Computed values

r²SCAN, at 0 K, by one route predicts that Rb3Fe2GaO6 (P21) has a spontaneous polarisation of 3.3 μC/cm2.